Within HSEsol, Hf$_2$TaC$_2$ (space group R$\bar{3}$m) (with the lattice vectors of Hf$_2$ZrC$_2$) is found to have a N(E) within ~0.2 eV of E$_F$ of 0.553 states/eV per atom. Within WC, SrGa$_2$Bi (space group P4/mmm) is found to have a N(E) within ~0.2 eV of E$_F$ of 0.506 states/eV per atom. Ge$_3$Se (space group Cmcm) was studied in GGA-PBEsol, where its N(E) within ~0.2 eV of E$_F$ equals 0.428 states/eV per atom. Within PBEsol+SOC, SrZrPd$_2$ (space group P4/mmm) (-1.5% isotropic strain within the (001) plane) is found to have a N(E) within ~0.2 eV of E$_F$ of 0.675 states/eV per atom and a mean Fermi speed of 3.956 10⁵ m/s. Within r²SCAN, CGe$_2$Si$_2$ (space group Imm2) is found to have a N(E) within ~0.2 eV of E$_F$ of 0.034 states/eV per atom. LiSrZnF$_6$ (space group P312) (+0.75% isotropic strain within the (0001) plane) was studied in HSE, where its N(E) within ~0.2 eV of E$_F$ equals 0.928 states/eV per atom, its strain energy equals 0.406 meV atom⁻¹ and its average in-plane normal stress (+ tensile, − compressive) equals 0.598 GPa. Within HSE, Pd3Al (space group P63/mmc) is found to have a N(E) within ~0.2 eV of E$_F$ of 0.288 states/eV per atom, a single-crystal elastic constant C11 of 221.4 GPa, a single-crystal elastic constant C12 of 150.1 GPa, a single-crystal elastic constant C13 of 135.2 GPa, a single-crystal elastic constant C33 of 275.8 GPa and a single-crystal elastic constant C44 of -6.78 GPa. Fe$_3$Ag$_3$O$_4$ (space group R$\bar{3}$m) (with the lattice vectors of Ag$_3$Au$_3$O$_4$) was studied in DFT-LDA, where its N(E) within ~0.2 eV of E$_F$ equals 1.247 states/eV per atom, its spin polarization near E$_F$ equals -95.67 % and its largest local spin magnetic moment μ$_{spin}$ equals 3.218 Bohr magnetons.